PBEsol run on hexagonal Fe3Ge, Mn_{Ge} center, site fraction 1/6 (remark: doubtful) finished: density of states within about 0.4 eV of the Fermi level = 0.924 states/eV per atom, spin polarisation near the Fermi level = -8.10 %, net spin moment of the cell = 31.46 μB, largest spin moment on one atom = 2.843 μB
PBEsol+SOC run on VSnS2Se2 (Pm), P_{Se} center (site 1 of 4), 25% P doping finished: density of states within about 0.4 eV of the Fermi level = 0.520 states/eV per atom, net spin moment of the cell = 2.797 μB, largest spin moment on one atom = 1.581 μB, largest orbital moment on one atom, in size = 0.028 μB
HSE06 run on Ru7Ir3 (P-6m2), Cu substituting for Ru (site 1 of 4), 14.3% Cu finished: density of states within about 0.4 eV of the Fermi level = 0.702 states/eV per atom
HISS run on Hf2NiAs (P2_1/m) finished: density of states within about 0.4 eV of the Fermi level = 0.406 states/eV per atom
WC run on MgNiSi (P4/nmm) finished: density of states within about 0.4 eV of the Fermi level = 0.524 states/eV per atom
WC run on PdAl3 (Pnma), Ge_{Al} center (9-fold site), site fraction 1/24 finished: density of states within about 0.4 eV of the Fermi level = 0.263 states/eV per atom
LDA run on Mg2NiCu3 (R-3m), neutral V_{Mg} center, 24-atom host supercell finished: density of states within about 0.4 eV of the Fermi level = 0.417 states/eV per atom
HSE12s run on skutterudite BaPt4Ge12 finished: density of states within about 0.4 eV of the Fermi level = 0.421 states/eV per atom
PBEsol run on Zr6MnSn2 (P-62m) finished: density of states within about 0.4 eV of the Fermi level = 1.019 states/eV per atom
r²SCAN run on ordered Zr0.5Ti0.5Se2 (P2/m), Ca_{Ti} center, site fraction 1/4 finished: density of states within about 0.4 eV of the Fermi level = 0.318 states/eV per atom
r²SCAN run on TiFe4In (F-43m) (remark: doubtful) finished: density of states within about 0.4 eV of the Fermi level = 0.762 states/eV per atom, spin polarisation near the Fermi level = -32.27 %, largest spin moment on one atom = 2.431 μB
PBEsol run on NbW5Mo2 (C2/m), neutral V_{Mo} center, 24-atom host supercell finished: density of states within about 0.4 eV of the Fermi level = 0.581 states/eV per atom
HSEsol run on Ba4As (I4/m), neutral Ba_{i} center, 25-atom host supercell finished: density of states within about 0.4 eV of the Fermi level = 0.834 states/eV per atom
PBEsol run on RhNiSi2 (P4mm), Cu_{Ni} center, site fraction 1/8 finished: density of states within about 0.4 eV of the Fermi level = 0.342 states/eV per atom
rVV10 run on Ta5Pd (P-1) finished: density of states within about 0.4 eV of the Fermi level = 0.780 states/eV per atom
HSE06 run on Y2Cu4AlGe3 (P-4m2) finished: density of states within about 0.4 eV of the Fermi level = 0.267 states/eV per atom